DFT results

r2SCAN meta-GGA run on HfTa3Nb4 (space group Im-3m) finished: r2SCAN logarithmically averaged phonon energy ħω_log = 11.6 meV, London magnetic penetration depth of the defect-free crystal from r2SCAN = 40 nm, clean-limit coherence length (r2SCAN) = 16 nm, superconducting gap variation over the Fermi surface (r2SCAN) = 19 %, electron–phonon coupling constant times mean square phonon energy in r2SCAN = 285 meV², depairing current density Jd of the defect-free crystal = 397 MA/cm²
r2SCAN meta-GGA run on Nb2Ge (space group Fddd) finished: r2SCAN logarithmically averaged phonon energy ħω_log = 14.5 meV, London magnetic penetration depth of the defect-free crystal from r2SCAN = 79 nm, clean-limit coherence length (r2SCAN) = 40 nm, superconducting gap variation over the Fermi surface (r2SCAN) = 36 %, electron–phonon coupling constant times mean square phonon energy in r2SCAN = 228 meV²
r2SCAN meta-GGA run on Zr6N5 (space group P4/mmm) finished: r2SCAN logarithmically averaged phonon energy ħω_log = 20.8 meV, London magnetic penetration depth of the defect-free crystal from r2SCAN = 64 nm, clean-limit coherence length = 10 nm, superconducting gap variation over the Fermi surface (r2SCAN) = 48 %, electron–phonon coupling constant times mean square phonon energy in r2SCAN = 1126 meV²
r2SCAN meta-GGA run on Zr3Mo3GeC5 (space group R3m) finished: r2SCAN logarithmically averaged phonon energy ħω_log = 8.7 meV, London magnetic penetration depth of the defect-free crystal from r2SCAN = 154 nm, clean-limit coherence length (r2SCAN) = 3 nm, superconducting gap variation over the Fermi surface (r2SCAN) = 62 %, electron–phonon coupling constant times mean square phonon energy in r2SCAN = 1014 meV²
r2SCAN meta-GGA run on Sc4O3N (space group Pm-3m) finished: r2SCAN logarithmically averaged phonon energy ħω_log = 35.4 meV, London magnetic penetration depth of the defect-free crystal from r2SCAN = 38 nm, clean-limit coherence length (r2SCAN) = 139 nm, superconducting gap variation over the Fermi surface (r2SCAN) = 50 %, electron–phonon coupling constant times mean square phonon energy in r2SCAN = 861 meV², depairing current density Jd of the defect-free crystal = 49 MA/cm²
r2SCAN meta-GGA run on Mo3Al2Ge4 (space group C222) finished: r2SCAN logarithmically averaged phonon energy ħω_log = 22.6 meV, London magnetic penetration depth of the defect-free crystal from r2SCAN = 96 nm, clean-limit coherence length (r2SCAN) = 408 nm, electron–phonon coupling constant times mean square phonon energy in r2SCAN = 260 meV²
r2SCAN meta-GGA run on TiNb4 (space group I4/m) finished: r2SCAN logarithmically averaged phonon energy ħω_log = 12.8 meV, London magnetic penetration depth of the defect-free crystal from r2SCAN = 55 nm, clean-limit coherence length = 8 nm, superconducting gap variation over the Fermi surface (r2SCAN) = 24 %, electron–phonon coupling constant times mean square phonon energy in r2SCAN = 414 meV²
r2SCAN meta-GGA run on ZrNb2C3 (space group P-3m1) finished: r2SCAN logarithmically averaged phonon energy ħω_log = 25.2 meV, London magnetic penetration depth of the defect-free crystal from r2SCAN = 57 nm, clean-limit coherence length (r2SCAN) = 43 nm, superconducting gap variation over the Fermi surface (r2SCAN) = 45 %, electron–phonon coupling constant times mean square phonon energy in r2SCAN = 1176 meV²
r2SCAN meta-GGA run on Be3Ti4N6 (space group R3m) finished: r2SCAN logarithmically averaged phonon energy ħω_log = 34.5 meV, London magnetic penetration depth of the defect-free crystal from r2SCAN = 56 nm, clean-limit coherence length (r2SCAN) = 88 nm, superconducting gap variation over the Fermi surface (r2SCAN) = 36 %, electron–phonon coupling constant times mean square phonon energy in r2SCAN = 1020 meV²
r2SCAN meta-GGA run on LiIn4Se5 (space group I4/m) finished: r2SCAN logarithmically averaged phonon energy ħω_log = 10.5 meV, London magnetic penetration depth of the defect-free crystal from r2SCAN = 61 nm, clean-limit coherence length (r2SCAN) = 111 nm, superconducting gap variation over the Fermi surface (r2SCAN) = 20 %, electron–phonon coupling constant times mean square phonon energy in r2SCAN = 114 meV²
r2SCAN meta-GGA run on CaYAl6 (space group P4/mmm) finished: r2SCAN logarithmically averaged phonon energy ħω_log = 21.8 meV, London magnetic penetration depth of the defect-free crystal from r2SCAN = 40 nm, clean-limit coherence length (r2SCAN) = 7349 nm, electron–phonon coupling constant times mean square phonon energy in r2SCAN = 202 meV²
r2SCAN meta-GGA run on PdAu3Sb4 (space group P-3m1) finished: r2SCAN logarithmically averaged phonon energy ħω_log = 7.2 meV, London magnetic penetration depth of the defect-free crystal from r2SCAN = 45 nm, clean-limit coherence length (r2SCAN) = 649 nm, superconducting gap variation over the Fermi surface (r2SCAN) = 31 %, electron–phonon coupling constant times mean square phonon energy in r2SCAN = 51 meV²
r2SCAN meta-GGA run on TiMo2C2 (space group P-3m1) finished: r2SCAN logarithmically averaged phonon energy ħω_log = 31.6 meV, London magnetic penetration depth of the defect-free crystal from r2SCAN = 52 nm, clean-limit coherence length (r2SCAN) = 488 nm, superconducting gap variation over the Fermi surface (r2SCAN) = 59 %, electron–phonon coupling constant times mean square phonon energy in r2SCAN = 912 meV², superconducting thermodynamic critical field Bc at T = 0 K = 10 mT
r2SCAN meta-GGA run on CaNiCuP2 (space group I-4m2) finished: r2SCAN logarithmically averaged phonon energy ħω_log = 20.5 meV, electron–phonon coupling constant times mean square phonon energy in r2SCAN = 141 meV²
r2SCAN meta-GGA run on HfTaCN (space group P4/mmm) finished: r2SCAN logarithmically averaged phonon energy ħω_log = 20.3 meV, λL (clean limit) = 34 nm, clean-limit coherence length (r2SCAN) = 52 nm, superconducting gap variation over the Fermi surface (r2SCAN) = 31 %, electron–phonon coupling constant times mean square phonon energy in r2SCAN = 1277 meV²